Computed values

ordered Mg<sub>0.4</sub>Cd<sub>0.6</sub>S<sub>0.8</sub>Se<sub>0.2</sub> (No. 44) by r²SCAN-L -> calculated E<sub>g</sub> 1.90 eV
Ga5Al2As4Sb3 (R3m), -0.5% biaxial strain in the (10-10) plane by HSE06 hybrid DFT -> calculated E<sub>g</sub> 0.29 eV
VRh (No. 65) by HISS -> calculated E<sub>g</sub> 0.00 eV
AuCd5 (P-62m) by HISS+SOC -> calculated E<sub>g</sub> 0.00 eV
ordered K<sub>0.5</sub>Na<sub>0.5</sub>SrBr<sub>3</sub> (No. 146) by DD-PBE0+SOC -> calculated E<sub>g</sub> 7.22 eV
MgZnCd<sub>5</sub>Te<sub>7</sub> (No. 8), pressurized to 1 GPa by PBEsol+D3(BJ) -> calculated E<sub>g</sub> 0.99 eV
ordered PdSeI<sub>0.5</sub>Br<sub>1.5</sub> (No. 6) by HISS+SOC -> calculated E<sub>g</sub> 0.24 eV
TaTi<sub>3</sub>C<sub>2</sub>N<sub>2</sub> (No. 139) by HSE06 hybrid DFT -> calculated E<sub>g</sub> 0.00 eV